Calculated properties

Mo3WS2Te6 in #6, neutral Te vacancy defect (site 1 of 6), 24-atom supercell, referenced to the pure elements / HSE06+D3(BJ) (remark: doubtful: it includes the strain energy of another functional's geometry) / defect formation energy 3.69 eV
Al2BaSe4 in #66 / DFT (PBEsol) / shear modulus (Hill average) 17.42 GPa / Young's modulus (Hill average) 44.03 GPa / Poisson's ratio (Hill average) 0.264 / longitudinal speed of sound in a polycrystal 3.563 km/s / transverse speed of sound in a polycrystal 2.019 km/s / elastic Debye temperature 219.7 K
GaInSe2 in #31, Pb-for-In substitution, with 12.5% lead / DFT (PBEsol) / lattice constant a 3.981 Å / lattice constant b 4.385 Å / lattice constant c 10.77 Å / mean distance from the doped site to its 4 nearest neighbours 2.846 Å / change in volume per atom -0.868 %
TaCrGe in P-62m, (10-10) surface, 11.6 Å film / DFT (PBEsol) / density of states within about 0.2 eV of the Fermi level 0.624 states/eV per atom / spin polarisation near the Fermi level -9.30 % / largest spin moment on one atom 1.945 μB
Pt9MnZr2 in #123, neutral N interstitial, 24-atom host supercell / r2SCAN+rVV10 (remark: doubtful: the result may have an error that comes from the set-up or the analysis) / largest spin moment on one atom 3.808 μB
TiZrHf4N6 in #143, neutral Ti-on-Hf antisite (site 1 of 2), 36-atom supercell, referenced to the pure elements / DFT (r2SCAN) / defect formation energy 0.27 eV
FrPbSb in C2/m / DFT (r2SCAN) / computed band gap 0.00 eV
SnZnCo in #40, (010) slab, 8.1-Å-thick slab / DFT (r2SCAN) / work function 4.42 eV
GaCs3P2 in #14, Cd-for-Ga substitution (site 1 of 2), 1 in every 8 substituted / hybrid DFT (HSE06) / computed widest gap near the Fermi level 1.308 eV / computed gap between filled and empty levels 0.000 eV
MnScSi in #129, (100) slab, 9.4-Å-thick slab / hybrid DFT (HSE06) (remark: doubtful) / work function 3.71 eV
EuTiO3Cl in C2/m, (100) surface, 9.3 Å film / PBEsol+SOC / surface energy 0.96 J/m2
TiTa2O6 in #136, (001) slab, 13.3-Å-thick slab / r2SCAN+rVV10 / density of states within about 0.2 eV of the Fermi level 0.265 states/eV per atom / spin polarisation near the Fermi level 83.89 % / largest spin moment on one atom 0.630 μB
CrTi2Zr2N5 in #139, (110) slab, 6.6-Å-thick slab / hybrid DFT (HSE06) / net moment 0.33 μB/atom
Hg3SeTe2 in #119, (100) slab, 4.5-Å-thick slab / DFT (PBEsol) / computed band gap 1.00 eV
MgZr3O in Pm-3m, neutral Zr-on-Mg antisite, 35-atom cell, from the pure elements / hybrid DFT (HSE06) (remark: doubtful: it includes the strain energy of another functional's geometry) / defect formation energy -0.87 eV
MoTa4S10 in #160 / PBEsol+DMFT / largest lasting moment of a d shell in the paramagnet 0.000 μB / largest instantaneous moment of a d shell 1.747 μB
GaTi3N in #127 / DFT (LDA) / density of states within about 0.2 eV of the Fermi level 0.770 states/eV per atom
CuAu-ordered copper indium disulfide in #115, Re-for-In substitution, 1 in every 8 substituted / N12 / computed widest gap near the Fermi level 0.357 eV / computed gap between filled and empty levels 0.000 eV; vs observed: undoped CuInS2 (I-42d): band gap = 1.53 eV (bulk)
Cu2Pt2Co in #166 / DFT (r2SCAN) / volume 13.2 Å³/atom
MgScZr in P4/nmm / PET-OMat-S (machine-learned potential) / energy of formation -0.03 eV/atom
Mo2WTe6 in #187, neutral Mo-on-W antisite, 36-atom host supercell / hybrid DFT (HSE06) / computed widest gap near the Fermi level 1.259 eV / computed gap between filled and empty levels 1.259 eV
Pd12TiLa3 in #123, Hf-for-La substitution (site 1 of 2), 1 in every 6 substituted / r2SCAN+SOC / density of states within about 0.4 eV of the Fermi level 0.234 states/eV per atom
Al3Rh in #194, (0001) slab, 15.5-Å-thick slab / hybrid DFT (HSE06) (remark: doubtful: it includes the strain energy of another functional's geometry) / surface energy 1.63 J/m2
AlZnY2 in #123 / r2SCAN+SOC / density of states within about 0.2 eV of the Fermi level 0.536 states/eV per atom / mean Fermi velocity 3.909 10⁵ m/s
CrScSr3O6 in #167, N-for-O substitution, 1 in every 24 substituted / DFT (r2SCAN) (remark: not the ground state) / substitution energy 4.59 eV
Al2IrHf in #63, (010) slab, 19.1-Å-thick slab / hybrid DFT (HSE06) (remark: doubtful: it includes the strain energy of another functional's geometry) / surface energy 1.96 J/m2
Cr6N2AsP in #121 / DFT (PBEsol) (remark: doubtful) / energy of mixing from Cr3NAs and Cr3NP in the I4/mcm structure -3.563 meV/atom / Poisson's ratio (Hill average) 0.262 / longitudinal speed of sound in a polycrystal 7.613 km/s / transverse speed of sound in a polycrystal 4.321 km/s / elastic Debye temperature 651.7 K
Zn4Zr5Mg in #123, (101) slab, 13.0-Å-thick slab / DFT (r2SCAN) / work function 3.89 eV
YCa2O3 in #12 / hybrid DFT (HSE06) / computed band gap 0.00 eV
HfBa2Se4 in #139, (100) slab, 5.1-Å-thick slab / hybrid DFT (HSE06) / electron affinity 2.77 eV
Ba2AgIn7 in P-4m2 / SOGGA / density of states within about 0.4 eV of the Fermi level 0.390 states/eV per atom
Cu2SrSe2 in #164 / r2SCAN+D3(BJ) / volume 20.6 Å³/atom